Simulation summary

compound  symmetry  case  functional  result
Na3BaSr2Sb3  Amm2  temperature: 600 K  r2SCAN+rVV10  cubic anharmonicity of the forces at classical thermal amplitudes as a percentage of the harmonic term 28; percentage share of four-phonon interactions in the scattering of heat-conducting phonons 13; tunnelling contribution as a percentage of thermal conductivity 11
Na4BaCl6  Cmcm  temperature: 300 K  r2SCAN+rVV10  frequency at which the normalised accumulated lattice thermal conductivity for 100 nm crystallites reaches 50% 67 1/cm; frequency at which the normalised accumulated lattice thermal conductivity for 100 nm crystallites reaches 90% 145 1/cm